DFT results

HfVGa in P4/nmm was studied in r2SCAN meta-GGA, where its resistivity times mean free path, ρλ (along c) equals 20.51 10⁻¹⁶ Ω m².